Q: What does DFT (PBE) give for CdHgIn2Al2O8 (Pm) (remark: doubtful)?
A: The hole effective mass mh* harmonically averaged over directions is 2.684 m0.

Task: estimate the DFT (PBE) result for tetragonal Au8O3S (P-42m).
Answer: hole effective mass mh* harmonically averaged over directions 0.243 m0